Q: What does PBE+D3(BJ) give for a sheet of ScNbS2Se2 (C2/m) (1 layer)?
A: The mean nearest-neighbour (NN) spacing is 2.522 Å, the geometric thickness (center to center of the outermost atoms) is 3.288 Å, the unit-cell parameter a is 3.513 Å and the unit-cell edge length b is 6.247 Å.

Q: What does DFT (PBEsol) give for a (010)-oriented surface of HfO4Sn (P21/m) (d_slab = 3.4 Å)?
A: The mean nearest-neighbour (NN) spacing is 1.980 Å, the slab thickness between the outermost nuclei is 2.895 Å and the min. internuclear distance is 1.929 Å.

Q: What does PET-OMAD-S (machine-learned potential) give for a (110)-oriented surface of TeZn (F-43m) (d_slab = 10.7 Å)?
A: The surface energy is 0.32 J m⁻².
In the lab, the (110) surface of TeZn (F-43m) shows a surface energy of 0.56 J/m² ((110) face, fracture energy, fracture experiments).

Q: What does DFT (PBE) give for a (11-20)-oriented surface of hexagonal close-packed Ni (d_slab = 3.7 Å) (remark: doubtful)?
A: The average DOS within approximately ±0.2 eV of the Fermi level is 1.566 states/eV per atom.

Q: What does DFT (PBE) give for Ni2O8SiTiZn2 (Imm2) (remark: doubtful: it includes the strain energy of another functional's geometry)?
A: The alloy formation enthalpy from the F-43m parent compounds Ni4TiSiO8 and Zn4TiSiO8 is 0.180 meV per atom.

Q: What does DFT (PBEsol) give for Al2B5N8Sc (Cm) (remark: doubtful: the cell and its end members may not have kept one structure)?
A: The alloy formation enthalpy from the Cm parent compounds Al3B5N8 and Sc3B5N8 is 115.2 meV per atom.

Q: What does HSE06@PBE give for LaO8Ta2Y (P2)?
A: The calculated widest band gap in the vicinity of the Fermi level is 5.856 eV and the calculated occupied-unoccupied gap is 5.856 eV.

Task: estimate the DFT (PBE) result for the point defect Zn_Cu in face-centered cubic Cu (1 out of 27) (remark: doubtful).
Answer: average DOS within approximately ±0.4 eV of the Fermi level 0.278 states/eV per atom

Q: What does DFT (PBEsol) give for the point defect Cu_i⁰ in ordered ScIn0.5Ga0.5O3 (R3) (supercell of 40 atoms)?
A: The maximum host-atom displacement is 0.322 Å.

Q: What does DFT (r2SCAN) give for the point defect Fe_Ni⁰ (next to 4 Ni, 4 Pd and 4 Pt) in FeNi4Pd2Pt (P4mm) (supercell of 32 atoms)?
A: The average DOS within approximately ±0.4 eV of the Fermi level is 0.869 states/eV per atom, the spin polarization around the Fermi energy is -62.33 %, the total magnetic moment per cell is 31.33 μ_B and the maximum local spin moment is 3.361 μ_B.

Task: estimate the TPSS result for a (110)-oriented surface of zinc-blende HgSe (F-43m) (d_slab = 4.4 Å) (remark: doubtful: it includes the strain energy of another functional's geometry).
Answer: surface energy 0.08 J m⁻²

Task: estimate the DFT (PBEsol) result for the point defect Bi_Hf in a sheet of HfSSe (25% Bi substitution).
Answer: calculated widest band gap in the vicinity of the Fermi level 1.305 eV and calculated occupied-unoccupied gap 0.000 eV

Task: estimate the DFT (PBE) result for the point defect V_Sc⁰ (site 2 of 2) in ordered ScIn0.5Al0.5O3 (R3) (supercell of 40 atoms).
Answer: mean radial shift ⟨Δr⟩ of the defect's first neighbours (negative if inward) 0.179 Å and maximum host-atom displacement 0.320 Å

Task: estimate the DFT (PBEsol) result for the point defect V_W⁰ (next to 3 S and 3 Se) in ordered W0.4Mo0.6S0.6Se1.4 (Cm) (supercell of 30 atoms).
Answer: total magnetic moment per cell 0.000 μ_B and maximum local spin moment 0.000 μ_B

Q: What does DFT (PBE) give for a (010)-oriented surface of C3NbTa2 (Immm) (d_slab = 6.7 Å)?
A: The average DOS within approximately ±0.2 eV of the Fermi level is 0.385 states/eV per atom.

Task: estimate the DFT (PBE) result for a (11-20)-oriented surface of ordered TaAs0.5P0.5 (P-6m2) (d_slab = 8.4 Å).
Answer: work function φ 4.30 eV